First-principles data

compound	space group	case	functional	result	expt.
La2InTe	P4/mmm	(102) surface	r2SCAN	E_vac − EF 3.2 eV	-
(112̄) monoclinic Sc₅SiTe₅ surface	Cm	-	r2SCAN	surface energy per unit area 0.4 J m-2	-
(011̄5) rhombohedral GeTe surface	-	-	r²SCAN+rVV10	semilocal electron affinity χ = E_vac − EC 4.13 eV; semilocal IP 4.68 eV	GeTe (R3m): electron affinity 4.2 eV (2e+20 carriers per cm³, from Al-Al2O3-GeTe junction, tunnelling)
MgZr5N6	C2/m	-	HSE06	computed Eg 0.0 eV	-